{"formula": "Al(CH3CH(CH2)CH3)F* → AlF* + CH3CH(CH2)CH3* on the Al-terminated D0_23-ZrAl3(110) surface", "xc": "RPBE//rev-vdW-DF2", "remark": "this method puts whole depositions too far uphill", "reaction energy (each species adsorbed separately) [eV]": 0.43}
{"formula": "Ru_Sc at the Σ11 (113)[1-10] STGB in L1₂ Al3Sc", "case": "solute coverage 1.81 atoms/nm²", "xc": "r2SCAN meta-GGA", "shortest Ru-Al distance [Å]": 2.51, "shortest Ru-Sc distance [Å]": 2.95, "Bader charge of the Ru solute [e]": -2.99, "expansion normal to the boundary, relative to the clean one [Å]": -0.17}
{"formula": "HfN", "sg": "Fm-3m", "case": "argon trapped by the nitrogen vacancy, Ar coordinated by 6 Hf and 12 N", "xc": "r2SCAN meta-GGA", "vibrational energy ħω of Ar in the fixed host (lowest of three modes) [meV]": 29, "vibrational energy ħω of Ar in the fixed host (middle of three modes) [meV]": 29, "vibrational energy ħω of Ar in the fixed host (highest of three modes) [meV]": 29}
{"formula": "the reaction SiH2I2* → SiHI2* + H* on Si-terminated tetragonal WSi2(112) precovered with 14.5 F per nm²", "case": "1.24 nm² cell", "xc": "harmonic transition-state theory on r2SCAN+rVV10//rev-vdW-DF2", "remark": "the same calculation in rev-vdW-DF2 missed its lab check on clean surfaces' barriers; the surface itself rearranges; the layer rearranges into a lower form than its reference; the layer has a lower arrangement that the search missed; counts from the reactant's rearranged layer; may include a further rebuilding of the surface; only an estimate, as no saddle converged", "log10 of the forward rate constant in s⁻¹ (200 °C)": -4.1, "log10 of the forward rate constant in s⁻¹ (300 °C)": -1.1, "log10 of the forward rate constant in s⁻¹ (400 °C)": 1.1}
{"formula": "Nb diffusion along the Σ5(210)[001] STGB in fcc Ir", "xc": "DFT (PBEsol)", "remark": "the same calculation in r2SCAN missed its lab check", "energy of the substitutional Nb above the most stable state of Nb there [eV]": 0.00, "energy of the pair of substitutional Nb and a vacancy on Ir sites above the most stable state of Nb there [eV]": 1.19, "energy of the Nb interstitial or interstitialcy above the most stable state of Nb there [eV]": 1.74}
{"formula": "cod adsorbed on Al/Cu-terminated η2-CuAl(001) (axes b < c < a)", "case": "cod: 1,5-cyclooctadiene", "xc": "detailed balance with unit sticking on optB88-vdW//rev-vdW-DF2", "remark": "the same calculation in rev-vdW-DF2 missed its lab check on binding energies", "log10 of the desorption rate constant in s⁻¹ (200 °C)": 1.9, "log10 of the desorption rate constant in s⁻¹ (300 °C)": 4.7, "log10 of the desorption rate constant in s⁻¹ (400 °C)": 6.6}
{"formula": "amorphous In-Zn mixed oxide with a molar In-to-Zn ratio of 2:1", "case": "In atom (bonded to 5 O; 2.85 Å from the defect) at interstitial H (charge -1; as H on metal; nearest metals In at 2.0 Å, In at 2.1 Å, In at 2.8 Å, In at 3.0 Å and Zn at 3.0 Å)", "xc": "LAK on r2SCAN geometries", "remark": "such values missed their lab check, which had only other elements; a learned potential made the glass; usually not the lowest form at this charge; includes a lasting rearrangement of the glass", "quadrupole coupling C_Q of ¹¹⁵In [MHz]": 154}
{"formula": "slab model of the orthorhombic Pca21 ZrO2 (100) surface (free-standing, 6 cation layers)", "case": "polar axis c, unpassivated 1×2 cell, 1 Sn replacing Zr in a 51 Å² cell, dopants at mid-thickness", "xc": "LDA on r2SCAN+rVV10 geometries", "remark": "not checked against measurements; the doped film is only metastable", "solution energy (taking up rutile SnO2 and giving off monoclinic ZrO2) [eV per Sn]": 0.293, "magnitude of the change on doping in the vacuum-level step [eV]": 0.19}
{"formula": "α-cristobalite SiO2(101) with 4.9 single silanols per nm²", "case": "reaction O-H* + O-AlMe(OiPr)* → (O)2Al(OiPr)* + CH4 (later ligand exchange; following O-H* + AlMe2(OiPr) → O-AlMe(OiPr)* + CH4; the grafted Al is bonded to one O and one OH of the surface), 1.63 nm² cell", "xc": "r2SCAN+rVV10", "length of the new Al-O bond in the product [Å]": 1.72}
{"formula": "MnCl2 surface with (10-14) orientation", "case": "reaction Mn* + PEt3(g) → Mn(PEt3)* at a top Mn atom (originally bonded to 5 Cl), in-plane supercell area: 1.58 nm2", "xc": "rev-vdW-DF2//r2SCAN+rVV10", "remark": "not checked against measurements", "reaction energy of the ligand's uptake [eV]": -1.34}
{"formula": "HCOOH* → HCOO* + H* on Ru(10-15) at a p-cymene precoverage of 0.6 nm⁻²", "case": "1.69 nm² cell, cymene: p-cymene", "xc": "harmonic transition-state theory on RPBE//rev-vdW-DF2", "remark": "the search may have missed a lower arrangement of the layer; any barrier to entering the layer is left out", "log10 of the reaction probability per collision from the gas (300 °C, if the layer doesn't block it)": -4.8}
{"formula": "first intermediate in the aqueous cleavage of the Si-O bond of Si(OH)3-OGe(OH)3 (a cluster model of SiGe's oxide) by HF with H3PO4", "case": "3 further explicit waters, etchant at 1 mol/L, its parts already together, associative path; at this point: adduct", "xc": "B3LYP-D4/C-PCM", "Si-O distance (bond to the leaving group) [Å]": 1.758, "Si-F distance (new bond) [Å]": 1.718, "angle between the new bond and the bond to the leaving group [degrees]": 178}
{"formula": "amorphous Si3N4 with 4.3 NH2 and 4.3 NH per nm²", "case": "etch step (*N)2(*NH)SiF + HF(g) + NH3(g) → (*N)2SiF2 + *NH2 + NH3(g) (HF breaking the Si-N back bond (to *NH), with NH3 as the proton's relay), at the Si that starts bonded to F at 1.61, N at 1.70, N at 1.78 and N at 1.82 Å, whose 1.70 Å bond breaks, 1.16 nm² cell", "xc": "HSE06-D3(BJ)//r2SCAN+rVV10", "remark": "not checked against measurements; a proton is already shared or passed in the adsorbed state; one patch of a glass that a learned potential made; one site of one small amorphous model; the surface is metastable, as it has a lower form", "co-adsorption energy of both molecules before reaction (negative if bound) [eV]": -1.54}
{"formula": "zinc-blende CdTe", "case": "W incorporated on the Cd sublattice", "xc": "HSE06 hybrid DFT", "emission width at 300 K (electron capture at charge +2) [eV]": 0.29}
{"formula": "amorphous In-Ga mixed oxide with a molar In-to-Ga ratio of 1:5", "case": "O atom (bonded to 3 Ga; to 4 Ga without the defect; 2.93 Å from the defect) at an O vacancy holding two H (charge +2; as one H on metal and a hydroxyl; the missing O was bonded to 3 Ga; nearest metals Ga at 1.8 Å, Ga at 2.1 Å, Ga at 2.1 Å, Ga at 3.1 Å and Ga at 3.6 Å)", "xc": "LAK on r2SCAN geometries", "remark": "such values missed their lab check; a learned potential made the glass", "quadrupole coupling C_Q of ¹⁷O [MHz]": 5.43}
{"formula": "PtAl2", "sg": "Fm-3m", "case": "vacancy-assisted Ta migration, occupying the Al lattice site, associated with a missing Al atom", "xc": "r2SCAN meta-GGA", "Bader charge of Ta (at the transition state) [e]": 1.29, "magnetic moment of Ta (at the transition state) [μB]": 0, "relaxation volume (at the transition state) [Å³]": -1.4, "shortest Ta-Pt distance (at the transition state) [Å]": 2.52, "shortest Ta-Al distance (at the transition state) [Å]": 2.81}
{"formula": "Ru-doped Σ9 (114)[1-10] symmetric tilt grain boundary in bcc W", "case": "solute swapped for a W atom 1.4 Å from the plane of the boundary, one per 0.85 nm² of boundary area", "xc": "r2SCAN meta-GGA", "remark": "this method missed its lab check", "segregation energy from a substitutional site in bulk W (negative if bound) [eV]": -1.05}
{"formula": "Sn monomer on Re(0001)", "xc": "DFT (PBEsol)", "remark": "the same calculation in r2SCAN+rVV10 missed its lab check on barriers", "hopping diffusion barrier in the easiest direction [eV]": 0.123}
{"formula": "gaseous ZnCl(OMe)", "case": "name: chloro(methoxo)zinc", "xc": "binary-encounter-Bethe (BEB) theory on Hartree-Fock orbitals with an ωB97M-V threshold", "remark": "this method missed its lab check", "peak total electron-impact ionization cross section [Å²]": 9.99}
{"formula": "H-covered Ag(111) at a coverage of 20.8 H atoms/nm², starting from the clean surface", "case": "removal of one surface atom as Ag(g), in-plane supercell area: 0.86 nm2", "xc": "RPBE//r2SCAN+rVV10", "remark": "not checked against measurements; a rebuilt layer, which a real surface needn't reach; an upper bound", "removal energy (at the easiest site found, with any ligands taken from the surface) [eV]": 2.22}
{"formula": "reaction Ti(N(CH3)2)2Cl2* → Ti(CH3NCH2)(N(CH3)2)Cl2* + H* on Al-terminated γ-TiAl(110) precovered with 5.8 C2H5 per nm²", "case": "periodic surface cell of 1.37 square nanometres", "xc": "harmonic transition-state theory on r2SCAN+rVV10//rev-vdW-DF2", "remark": "the same calculation in rev-vdW-DF2 missed its lab check on clean surfaces' barriers; the surface itself rearranges; the energy of spin polarization is rev-vdW-DF2's; may include a further rebuilding of the surface; the slab's lower magnetic state isn't used; may be too fast, as any rise to the separated fragments isn't counted", "log10 of the forward rate constant in s⁻¹ (200 °C)": -8.6, "log10 of the forward rate constant in s⁻¹ (300 °C)": -5.0, "log10 of the forward rate constant in s⁻¹ (400 °C)": -2.4, "log10 of the reaction probability per collision from the gas (300 °C, if the layer doesn't block it)": -17.8}
{"formula": "bixbyite In2O3", "sg": "Ia-3", "case": "Cd incorporated on the In sublattice, In site surrounded by 6 O atoms averaging 2.19 Å away, m_tot(q = 0) = 1 μB, m_tot(q = -1) = 0 μB", "xc": "HSE06 hybrid DFT", "transition level above valence band (0/-1) [eV]": 0.88, "transition level below conduction band (0/-1) [eV]": 1.73}
{"formula": "Ta4N5", "sg": "I4/m", "case": "Y in an interstitial position", "xc": "PBEsol on r2SCAN geometries", "remark": "not checked against measurements", "solution energy (against bulk Y) [eV]": -0.29}
{"formula": "WC", "sg": "P-6m2", "case": "freestanding 0.71 nm (0001) film, 5 atomic layers thick, W-terminated top and bottom, top side covered with 6.8 ordered Cl adatoms per nm², current in the [11-20] direction at 300 K", "xc": "r2SCAN meta-GGA", "remark": "not checked against measurements; the adsorbed atoms are so close that they probably repel and overlap", "ballistic conductance per width (Fermi level shifted by -0.2 eV) [G₀/nm]": 4.18, "ballistic conductance per width (Fermi level shifted by -0.1 eV) [G₀/nm]": 4.32, "ballistic conductance per width (Fermi level shifted by +0.1 eV) [G₀/nm]": 4.51, "ballistic conductance per width (Fermi level shifted by +0.2 eV) [G₀/nm]": 4.18}
{"formula": "RhF6···PH3 precursor complex on the gas-phase protolysis pathway to Rh(PH2)F5 + HF", "case": "S = 3/2", "xc": "PW6B95-D3(BJ)//ωB97X-D3(BJ)", "remark": "not checked against measurements", "enthalpy at 298 K relative to the separated reactants [kJ/mol]": -147.4}
{"formula": "SiCl2/HfSi(210) adsorption system (Si-terminated surface, crystal axes chosen so that b < c < a)", "xc": "detailed balance with unit sticking on RPBE//rev-vdW-DF2", "remark": "the same calculation in rev-vdW-DF2 missed its lab check on binding energies", "log10 of the desorption rate constant in s⁻¹ (200 °C)": -0.1, "log10 of the desorption rate constant in s⁻¹ (300 °C)": 2.8, "log10 of the desorption rate constant in s⁻¹ (400 °C)": 4.8}
{"formula": "reaction of adsorbed hfac with adsorbed H2O to give adsorbed Hhfac and adsorbed OH on Rh(100)", "case": "Hhfac: hexafluoroacetylacetone (enol), hfac: hexafluoroacetylacetonate", "xc": "r2SCAN+rVV10//rev-vdW-DF2", "remark": "not checked against measurements", "reaction energy (each species adsorbed separately) [eV]": -0.38}
{"formula": "h-BN", "case": "N-on-B antisite, at the measured lattice, charge -1, spin 1/2, about Cs symmetry, nucleus: B with 3 N at 1.44 to 1.46 Å, 4.45 Å from the atom with the most spin, mean of 2 alike", "xc": "r2SCAN on HSE06 geometries", "remark": "a lower, rearranged state exists", "quadrupole coupling eQVzz/h of ¹¹B [MHz]": 3.67, "net spin on the atom (in its Voronoi cell) [electrons]": 0.002}
{"formula": "hydroxylated rutile SnO2(110), with 4.7 terminal OH and 4.7 bridging OH per nm²", "case": "ordered monolayer of the aminosilane C10H17NSi (O-H* + R-SiMe2(NMe2) → O-SiMe2R* + HNMe2, R = phenyl)", "xc": "rev-vdW-DF2", "remark": "this kind of calculation missed its lab check; sensitive to the slab's thickness", "packing density with the lowest energy per molecule (out of 2.33 and 3.11) [molecules/nm²]": 2.33}
{"formula": "P6_3mc ZnO with a substitutional Lu_Zn concentration of 5.9×10²⁰ cm⁻³ (1.39% of Zn sites)", "case": "periodic dopants in charge state q = 0, undoped lattice parameters from r2SCAN, w/o SOC", "xc": "r2SCAN meta-GGA", "remark": "not checked against measurements", "Fermi level above the conduction band edge (undoped host with as many electrons in jellium) [eV]": 0.872}
{"formula": "4H-SiC", "case": "complex formed by H in an interstitial position and Mg incorporated on the Si sublattice, Si_k site, net magnetic moment 1 μB when the charge is 0 and 0 μB when it is -1", "xc": "DD-r2SCAN", "remark": "such values missed their lab check", "relaxation energy (charge 0, from the geometry of charge -1) [eV]": 0.31, "Huang Rhys factor (charge 0, from the geometry of charge -1)": 4.7, "effective phonon energy (charge 0, along the 0/-1 configuration coordinate) [meV]": 56, "relaxation energy (charge -1, from the geometry of charge 0) [eV]": 0.40, "Huang Rhys factor (charge -1, from the geometry of charge 0)": 5.6, "effective phonon energy (charge -1, along the 0/-1 configuration coordinate) [meV]": 63}
{"formula": "oxygen vacancy (V_O) in amorphous tin zinc oxide with Sn:Zn = 1:2", "xc": "HISS", "remark": "a learned potential made the glass; not checked against measurements", "standard deviation over sites of the lowest single-hop barrier (charge +2, the vacancy moves) [eV]": 0.38}